Computed values

[rev-vdW-DF2] SiHN(CH₃)₂/Mo(110) adsorption system: q_Bader(ads) = -0.30 e, adsorption-induced work function change at a coverage of one adsorbate per 1.12 nm² = -0.63 eV, largest harmonic frequency of the adsorbed species = 3018 cm⁻¹
[rev-vdW-DF2] Ru(cyclo[CH2CHCHCHCHCH]) adsorbed on Ru(10-15): q_Bader(ads) = -0.21 e, adsorption-induced work function change at a coverage of one adsorbate per 1.35 nm² = -0.58 eV, largest harmonic frequency of the adsorbed species = 3071 cm⁻¹
[r2SCAN+rVV10] iPrNH2 adsorbed on α-cristobalite SiO2(101) with 4.9 single silanols per nm², 0.61 intact molecules per nm²: total Bader charge summed over the adsorbate atoms, net of nuclear charge = 0.11 e, vacuum-level change caused by the adsorbate = -0.36 eV